Compound & Symmetry & Case & Functional & Remark & Result & measured \\
\hline
1T-molybdenum ditelluride & P3̄m1, #164 & on the lattice of VTe2 & r2SCAN+rVV10 & - & electronic DOS in a window of about ±0.2 eV centered on the Fermi energy 0.514 states/eV per atom; mean magnitude of the group velocity on the Fermi surface 2.407 10⁵ m/s & - \\
V₄WC₄ (vanadium tungsten carbide) & I4/m, #87 & - & DFT-LDA & - & electronic DOS in a window of about ±0.2 eV centered on the Fermi energy 0.506 states/eV per atom & - \\
ZrRu₄Zn₂Ge (zirconium ruthenium zinc germanide) & P4/mmm, #123 & - & PBEsol+SOC & - & electronic DOS in a window of about ±0.2 eV centered on the Fermi energy 0.985 states/eV per atom & - \\
Cu-Sn compound CuSn₅ & Cmmm, #65 & - & DFT (PBEsol) & - & electronic DOS in a window of about ±0.2 eV centered on the Fermi energy 0.488 states/eV per atom & - \\
Sc2Co3Ga & R-3m & +1% uniaxial strain along [1-100], other dimensions held & r2SCAN+rVV10 & - & electronic DOS in a window of about ±0.2 eV centered on the Fermi energy 1.129 states/eV per atom; total energy per atom referenced to zero strain 1.113 meV per atom; uniaxial stress (+ tensile, − compressive) 2.524 GPa & - \\
SrGaP (strontium gallium phosphide) & P4/nmm, #129 & - & vdW-DF-cx & - & electronic DOS in a window of about ±0.2 eV centered on the Fermi energy 0.220 states/eV per atom & - \\
Ca-Ga compound Ca₅Ga & P4/mmm, #123 & - & AM05 & - & electronic DOS in a window of about ±0.2 eV centered on the Fermi energy 1.001 states/eV per atom & - \\
CdCu₂GeSeTe₃ & Cm, #8 & +1.5% biaxial strain in the (001) plane, other dimensions held & optB86b-vdW & - & electronic DOS in a window of about ±0.2 eV centered on the Fermi energy 0.061 states/eV per atom & - \\
Ag-Sn-In compound Ag₄SnIn & P4/mmm, #123 & - & r2SCAN+SOC & - & electronic DOS in a window of about ±0.2 eV centered on the Fermi energy 0.255 states/eV per atom & - \\
VCrNi8 & P4/m & - & DFT (PBEsol) & doubtful: the average over energy may be far from the value at the Fermi level itself, and can even change the other way & electronic DOS in a window of about ±0.2 eV centered on the Fermi energy 1.306 states/eV per atom & - \\
AgCu2Al2 & P3m1 & - & HSE06 hybrid DFT & - & electronic DOS in a window of about ±0.2 eV centered on the Fermi energy 0.211 states/eV per atom & - \\
ZrV5 & Cmmm & - & HSE06 hybrid DFT & doubtful: it relaxed to a cell whose proportions differ from the given one's by over 8% & electronic DOS in a window of about ±0.2 eV centered on the Fermi energy 1.220 states/eV per atom & - \\
Zr-Co-Ni compound Zr₂CoNi & P2₁/m, #11 & at 8 GPa & r2SCAN meta-GGA & - & electronic DOS in a window of about ±0.2 eV centered on the Fermi energy 0.763 states/eV per atom & - \\
W-Nb compound W₂Nb & Cmmm, #65 & on the lattice of W2Mo & OFR2 & - & electronic DOS in a window of about ±0.2 eV centered on the Fermi energy 0.428 states/eV per atom & - \\
Sc4CNO2 & I4/mmm & - & HSE06 hybrid DFT & - & electronic DOS in a window of about ±0.2 eV centered on the Fermi energy 0.149 states/eV per atom & - \\
RuO2 & P42/mnm & +3% biaxial strain in the (110) plane, other dimensions held & DFT (PBEsol) & - & electronic DOS in a window of about ±0.2 eV centered on the Fermi energy 0.629 states/eV per atom; Drude plasma energy ħω_p averaged over directions 3.374 eV; mean ρ_0 × λ over crystal directions 12.64 10⁻¹⁶ Ω m²; total energy per atom referenced to zero strain 40.48 meV per atom; mean biaxial stress (tension positive) 19.45 GPa & unstrained RuO2 (P42/mnm): plasma energy 5.22 eV (Drude term of Drude-Lorentz fit, bulk) \\